Crystal; Symmetry; System; Theory; Remark; E_vac − E_VBM (semilocal DFT) [eV]; Depth of the conduction band minimum below the vacuum level in semilocal DFT [eV]; measured
(0 1 0) orthorhombic LiInSe2 surface; -; atoms: as cut; r²SCAN+rVV10; -; 5.65; 3.48; -
(0 1 0) Al5 As3 S3 surface; Cm; -; r²SCAN+rVV10; -; 6.03; 4.04; -
CoNbO4 (cobalt niobium oxide); C2/m; (0 1 0) face, atoms: as cut; r²SCAN+rVV10; -; 5.10; 3.94; -
(11-20) wurtzite ZnS surface; -; atoms: as cut; r²SCAN+rVV10; -; 5.56; 2.78; "ZnS (phase not stated): ionisation energy = 7.6 eV; ZnS (zincblende, F-43m): electron affinity = 3.9 eV"
(0 1 0) Cl4 Cs1 Sb1 surface; P2/c; -; r²SCAN+rVV10; -; 6.62; 2.97; -
(1 0 0) C2 Ca1 N2 Se2 surface; C2/c; -; r2SCAN; -; 6.42; 3.03; -
(1 1 0) Cu1 In1 S1 Te1 surface; I212121; -; r²SCAN+rVV10; -; 4.99; 4.58; -
diopside (CaMgSi2O6); -; (1 1 0) face; r²SCAN+rVV10; about 1.0 eV more on a face of like energy; 7.75; 1.79; -
NaZnSb (sodium zinc antimonide); P63/mmc; (0001) face; r²SCAN+rVV10; -; 2.79; 1.73; -
CsBr2F; P4/mmm; (110) surface; r²SCAN+D3; -; 6.02; 3.89; -
CsTlO2 (cesium thallium oxide); R-3m; (10-14) face, atoms: as cut, against: GaAs; r²SCAN+rVV10; -; 4.93; 3.52; -
Ca3Ti2O7; Cmc21; (110) surface, against: water; r²SCAN+rVV10; -; 6.18; 3.28; -
Ca3SnSe4 (calcium tin selenide); R-3m; (0001) face; r²SCAN+rVV10; -; 4.52; 2.71; -
(0 1 1) As1 K2 P2 surface; Fddd; against: InP; r²SCAN+rVV10; -; 3.27; 2.19; -
Cs2NaVO4; P21/m; (10-1) surface; r2SCAN; -; 4.31; -0.06; -
CsTbZnSe3 (cesium terbium zinc selenide); Cmcm; (1 0 0) face; r²SCAN+rVV10; 4f levels left out; 4.83; 2.33; -
(0 0 1) S3 Sb1 Sc1 surface; Pnma; -; r²SCAN+rVV10; -; 6.08; 4.44; -
(0 1 0) olivine MgNiSiO4 surface; -; -; r²SCAN+U+rVV10; -; 6.64; 2.24; -
MgHg2Cd2Te5 (magnesium mercury cadmium telluride); I-4m2; (1 0 0) face; r²SCAN+rVV10; -; 5.28; 4.52; -
SrZn4O5 (strontium zinc oxide); P3m1; (11-20) face, atoms: as cut; r²SCAN+rVV10; -; 4.50; 4.05; -
ZnInGaO4 (zinc indium gallium oxide); P21/m; (0 0 1) face; r²SCAN+rVV10; -; 6.62; 5.04; -
Sr2CaZr3O9 (strontium calcium zirconium oxide); P4/mmm; (1 1 0) face, atoms: as cut; r²SCAN+rVV10; -; 8.53; 4.63; -
(0 1 -1) Cu2 Se3 Sn1 Te1 Zn1 surface; P1; -; r²SCAN+rVV10; -; 4.91; 4.64; -
Ca5CdO6 (calcium cadmium oxide); C2/m; (1 3 1) face, atoms: as cut; r2SCAN; -; 4.66; 0.79; -
(0 1 0) Al1 As1 Cd1 Se1 surface; Pca21; against: water; r²SCAN+rVV10; -; 5.44; 3.56; -
(1 0 0) As2 Cu1 Ga3 Te2 surface; Fmm2; against: water; r²SCAN+rVV10; from the mean of two faces 0.3 eV apart; 4.81; 4.12; -
Bi2WO6; Aea2; (010) surface, against: GaAs; r²SCAN+rVV10; -; 7.56; 5.25; -
(0 0 1) wolframite InNbO4 surface; -; -; r²SCAN+rVV10; -; 7.43; 3.63; -
ZnHfF6 (zinc hafnium fluoride); Fm-3m; (1 0 0) face; r²SCAN+rVV10; -; 9.95; 3.20; -
(0 1 0) B3 Ca4 Dy1 O10 surface; Cm; atoms: as cut; r²SCAN+rVV10; "from the mean of two faces 1.5 eV apart; 4f levels left out"; 6.54; 1.44; -
CsSmCdTe3; Cmcm; (001) surface; r²SCAN+rVV10; 4f levels left out; 4.43; 2.80; -
(1 1 0) chalcopyrite LiAlTe2 surface; -; atoms: as cut; r²SCAN+rVV10; -; 5.39; 2.85; -